Task: estimate the RPBE on rescaled rev-vdW-DF2 geometries result for Rh on one Si site 0.3 Å below the Si-terminated C49-TiSi₂(021) surface (lattice constants in the order a < c < b) (remark: the same calculation in rev-vdW-DF2 missed its lab check on pure metals; the real surface would probably be partly covered by its own adatoms).
Answer: E_sub (Rh replacing Si, solid Rh and Si as references) -0.34 eV and E_segr from a like site at 5.1 Å depth to this site (negative if exothermic) -0.30 eV

Task: estimate the RPBE on rescaled rev-vdW-DF2 geometries result for substitutional Nb on the Si site 2.3 Å below the Mo/Si-terminated (110) surface of tetragonal MoSi₂ (remark: the same calculation in rev-vdW-DF2 missed its lab check on pure metals).
Answer: E_sub (Nb replacing Si, solid Nb and Si as references) 1.75 eV and E_segr from a like site at 4.5 Å depth to this site (negative if exothermic) -0.50 eV

Task: estimate the RPBE on rescaled rev-vdW-DF2 geometries result for a single In-for-Zr substitution 4.3 Å under the terminating Si plane of ZrSi₂(021) (c shortest, b longest axis (c < a < b)) (remark: the same calculation in rev-vdW-DF2 missed its lab check on pure metals).
Answer: substitutional impurity formation energy (μ_In set by gaseous InH₃ minus 3/2 H₂, μ_Zr by bulk solid Zr) 3.21 eV

Q: What does BEEF-vdW on rescaled rev-vdW-DF2 geometries give for a single Sb-for-Co substitution 3.8 Å under the mixed Co–Si termination of CoSi₂(110) (remark: the same calculation in rev-vdW-DF2 missed its lab check on pure metals)?
A: The formation energy of substitutional Sb on the Co site relative to SbH₃(g) − 3/2 H₂(g) and ferromagnetic Co(s) is 2.49 eV.

Q: What does r²SCAN+rVV10 on rescaled rev-vdW-DF2 geometries give for In in place of one Si atom in the top plane of the Si/Ti-terminated Ti5Si3(0001) surface (In relaxes off the site) (remark: the same calculation in rev-vdW-DF2 missed its lab check on pure metals; the slab may have a lower magnetic state)?
A: The substitutional impurity formation energy (μ_In set by gaseous InH₃ minus 3/2 H₂, μ_Si by bulk solid Si) is -0.90 eV.

Q: What does r2SCAN give for Zr substituted at the W position in non-crystalline Ni₅₅W₄₅ (site average) (remark: not checked against measurements; a learned potential made the glass; only 1 site gave a value)?
A: The substitutional formation energy referenced to bulk Zr and bulk W is -0.69 eV.

Q: What does rev-vdW-DF2 give for substitutional Rh at the Ir site 0.3 Å below the Al/Ir-terminated IrAl(110) surface (remark: this method missed its lab check on pure metals)?
A: The E_sub (Rh replacing Ir, solid Rh and Ir as references) is -0.29 eV and the E_segr from a like site at 4.4 Å depth to this site (negative if exothermic) is -0.03 eV.

Task: estimate the r²SCAN+rVV10 on rescaled rev-vdW-DF2 geometries result for substitutional Sc at the Ti site 0.8 Å below the Si/Ti-terminated TiSi(210) surface (lattice constants b < c < a) (remark: the same calculation in rev-vdW-DF2 missed its lab check on pure metals).
Answer: E_sub (Sc replacing Ti, solid Sc and Ti as references) 0.01 eV and E_segr from a like site at 5.1 Å depth to this site (negative if exothermic) -0.25 eV

Q: What does RPBE on r²SCAN geometries give for Na substituted at the W position in non-crystalline W₆₄B₂₀N₁₆ (site average) (remark: not checked against measurements; a learned potential made the glass)?
A: The substitutional formation energy referenced to bulk Na and bulk W is 2.65 eV.

Q: What does BEEF-vdW on rescaled rev-vdW-DF2 geometries give for Sb substituting for one Sc atom at a depth of 4.8 Å in Sc-terminated ScSi(010) (c shortest, b longest axis (c < a < b)) (remark: the same calculation in rev-vdW-DF2 missed its lab check on pure metals)?
A: The substitutional impurity formation energy (μ_Sb set by gaseous SbH₃ minus 3/2 H₂, μ_Sc by bulk solid Sc) is 1.97 eV.

Task: estimate the RPBE on rescaled rev-vdW-DF2 geometries result for Hf in place of one Ru atom 2.1 Å below the Al/Ru-terminated RuAl(110) surface (remark: the same calculation in rev-vdW-DF2 missed its lab check on pure metals).
Answer: E_sub (Hf replacing Ru, solid Hf and Ru as references) -0.63 eV and E_segr from a like site at 4.2 Å depth to this site (negative if exothermic) -0.85 eV

Task: estimate the RPBE on rescaled rev-vdW-DF2 geometries result for Sc on one top-plane Si site of the Si-terminated MnP-type RhSi(011) surface (crystal axes b, a, c in order of increasing length) (remark: the same calculation in rev-vdW-DF2 missed its lab check on pure metals).
Answer: E_sub (Sc replacing Si, solid Sc and Si as references) -0.20 eV and E_segr from a like site at 4.2 Å depth to this site (negative if exothermic) -1.27 eV

Q: What does rev-vdW-DF2 give for Nb in place of one Ni atom in the top plane of the ferromagnetic Ni(111) surface (remark: this method missed its lab check on pure metals)?
A: The E_sub (Nb from Nb(s), Ni to FM Ni(s)) is -0.66 eV and the E_segr from a like site at 4.0 Å depth to this site (negative if exothermic) is 0.08 eV.

Task: estimate the r2SCAN result for Ga substituted at the Ta position in non-crystalline Ir₄₅Ta₅₅ (site average) (remark: not checked against measurements; a learned potential made the glass; only 2 sites gave a value).
Answer: substitutional formation energy referenced to bulk Ga and bulk Ta -0.12 eV

Q: What does RPBE on rescaled rev-vdW-DF2 geometries give for H in place of one Al atom 5.7 Å below the Al-terminated NiAl(100) surface (H sits at the side of the vacancy, whose formation is included) (remark: the same calculation in rev-vdW-DF2 missed its lab check on pure metals; the clean slab may be magnetic)?
A: The E_sub(H_Al), references ½ H₂ gas and solid Al is 2.63 eV.

Q: What does r²SCAN+rVV10 on rescaled rev-vdW-DF2 geometries give for substitutional Hf at the Si site 5.0 Å below the Ni/Si-terminated NiSi(010) surface (crystal axes b, a, c in order of increasing length) (remark: the same calculation in rev-vdW-DF2 missed its lab check on pure metals)?
A: The E_sub (Hf replacing Si, solid Hf and Si as references) is 0.82 eV.